{"formula": "Ac4AgGeP3", "sg": "R3m", "xc": "r²SCAN+rVV10", "bulk modulus B_0 [GPa]": 68}
{"formula": "Sr2V5O9", "sg": "P4/mmm", "xc": "r2SCAN meta-GGA", "bulk modulus B_0 [GPa]": 190}
{"formula": "Li2CaNiS3", "sg": "R3m", "xc": "r2SCAN meta-GGA", "bulk modulus B_0 [GPa]": 64}
{"formula": "KCuVF7", "sg": "C2/c", "xc": "r²SCAN+U", "bulk modulus B_0 [GPa]": 40}